vdW-DF2 run on Hf2 Nb1 S8 Zr1 [P3m1], N_S center (site 1 of 8), 1 in 24 finished: electronic DOS in a window of about ±0.4 eV centered on the Fermi energy = 0.312 states/eV per atom
DFT-PBEsol run on NaBi2 [Fd-3m] (remark: doubtful) finished: electronic DOS in a window of about ±0.4 eV centered on the Fermi energy = 0.294 states/eV per atom
DFT-HSE06 run on Ir1 Rh9 Ti2 [P4/mmm], Ti_Ir^0 center, 48-atom cell finished: electronic DOS in a window of about ±0.4 eV centered on the Fermi energy = 0.541 states/eV per atom
DFT (LDA) run on C1 Fe3 Sn1 [Pm-3m], As_Sn center, 1 in 8 finished: electronic DOS in a window of about ±0.4 eV centered on the Fermi energy = 1.097 states/eV per atom
DFT-HSE06 run on BaPdP [P213], B substituting for P, 1 in 16 finished: electronic DOS in a window of about ±0.4 eV centered on the Fermi energy = 0.340 states/eV per atom
HSE12s run on C1 Ge7 [Pm], Al_Ge center (site 3 of 7), 1 in 28 finished: electronic DOS in a window of about ±0.4 eV centered on the Fermi energy = 0.092 states/eV per atom
r2SCAN+D3(BJ) run on Hf1 Se6 Te2 Zr3 [P3m1], P_Se center (site 2 of 6), 1 in 18 finished: electronic DOS in a window of about ±0.4 eV centered on the Fermi energy = 0.140 states/eV per atom
HISS run on Hf1 Si6 Ta1 V1 [P2], Nb_Ta center, 1 in 4 finished: electronic DOS in a window of about ±0.4 eV centered on the Fermi energy = 0.202 states/eV per atom
DFT-r2SCAN run on Co1 Fe1 Ni3 Pt4 [Cm] finished: electronic DOS in a window of about ±0.4 eV centered on the Fermi energy = 0.837 states/eV per atom, spin polarization P close to the Fermi level = -60.54 %, largest on-site spin moment = 3.281 Bohr magnetons
DFT-PBEsol run on Sb1 Y2 [I4/mmm], Si_Sb center, 1 in 10 finished: electronic DOS in a window of about ±0.4 eV centered on the Fermi energy = 1.037 states/eV per atom
HSEsol run on Ag1 C1 Ca2 Ir1 [P4/mmm] finished: electronic DOS in a window of about ±0.4 eV centered on the Fermi energy = 0.289 states/eV per atom
r2SCAN+rVV10 run on CaAuAl2 [Cmcm] finished: electronic DOS in a window of about ±0.4 eV centered on the Fermi energy = 0.299 states/eV per atom
HISS run on Ca2Zn4InGa3 [C222], Sn substituting for Zn (site 1 of 3), 1 in 12 finished: electronic DOS in a window of about ±0.4 eV centered on the Fermi energy = 0.245 states/eV per atom
DFT-PBEsol run on WAlO4 [Cmmm] finished: electronic DOS in a window of about ±0.4 eV centered on the Fermi energy = 0.196 states/eV per atom
HSE12s run on B1 Cu1 Pd3 Sr1 [P6/mmm], V_Pd^0 center, 36-atom cell finished: electronic DOS in a window of about ±0.4 eV centered on the Fermi energy = 0.267 states/eV per atom
DFT-r2SCAN run on Ba1 Mn1 P2 Rh1 [I-4m2] finished: electronic DOS in a window of about ±0.4 eV centered on the Fermi energy = 0.551 states/eV per atom
DFT-PBEsol run on Au12 Cu1 In3 [P4/mmm], Pb_In center (site 1 of 2), 1 in 6 finished: electronic DOS in a window of about ±0.4 eV centered on the Fermi energy = 0.331 states/eV per atom
TM run on TaWS2Se2 [P3m1], neutral Se vacancy (next to 3 Ta), 24-atom cell finished: electronic DOS in a window of about ±0.4 eV centered on the Fermi energy = 0.203 states/eV per atom
r2SCAN-L run on Ti2As [Pnma], Ga substituting for As, 1 in 8 finished: electronic DOS in a window of about ±0.4 eV centered on the Fermi energy = 0.913 states/eV per atom
DFT-r2SCAN run on Sb5 Ti10 V1 [C2] finished: electronic DOS in a window of about ±0.4 eV centered on the Fermi energy = 0.897 states/eV per atom
TM run on Au6 Si1 [P4/mmm], N_i^0 center, 28-atom cell finished: electronic DOS in a window of about ±0.4 eV centered on the Fermi energy = 0.308 states/eV per atom
DFT-PBEsol run on Al1 Ca3 O1 [Pm-3m], Ta_Ca center, 1 in 24 (remark: doubtful) finished: electronic DOS in a window of about ±0.4 eV centered on the Fermi energy = 0.473 states/eV per atom
DFT-PBEsol run on Ti2Rh [I4/mmm], Au substituting for Rh, 1 in 9 finished: electronic DOS in a window of about ±0.4 eV centered on the Fermi energy = 0.660 states/eV per atom
DFT-r2SCAN run on Ta2 W1 [C2/m], Nb_W center, 1 in 12 finished: electronic DOS in a window of about ±0.4 eV centered on the Fermi energy = 0.956 states/eV per atom
DFT-PBEsol run on Cr3PdN [R-3m], Ni substituting for Pd, 1 in 7 finished: electronic DOS in a window of about ±0.4 eV centered on the Fermi energy = 1.216 states/eV per atom, total magnetic moment per cell = 0.054 Bohr magnetons
DFT-r2SCAN run on Mo3 Se2 Te6 Ti1 [P3m1], Cl_Te center (site 1 of 6), 1 in 18 finished: electronic DOS in a window of about ±0.4 eV centered on the Fermi energy = 0.434 states/eV per atom
DFT-r2SCAN run on Au1 Cu2 Ga1 Te4 [I-42m], Si_Ga center, 1 in 4 finished: electronic DOS in a window of about ±0.4 eV centered on the Fermi energy = 0.505 states/eV per atom
optB88-vdW run on Ir1 Rh7 [Fm-3m] finished: electronic DOS in a window of about ±0.4 eV centered on the Fermi energy = 1.323 states/eV per atom
MS-B86bl run on In2 Ta1 Ti3 [P4/mmm], Hf_Ta center, 1 in 4 finished: electronic DOS in a window of about ±0.4 eV centered on the Fermi energy = 0.927 states/eV per atom
BEEF-vdW run on Ni7 Zn3 [C2/m] finished: electronic DOS in a window of about ±0.4 eV centered on the Fermi energy = 1.021 states/eV per atom, spin polarization P close to the Fermi level = -26.95 %, largest on-site spin moment = 0.315 Bohr magnetons
TM run on WMo2ReSe8 [Pm] finished: electronic DOS in a window of about ±0.4 eV centered on the Fermi energy = 0.473 states/eV per atom
DFT-r2SCAN run on As1 Hf2 [P31m], Sb_As center (site 1 of 2), 1 in 9 finished: electronic DOS in a window of about ±0.4 eV centered on the Fermi energy = 0.662 states/eV per atom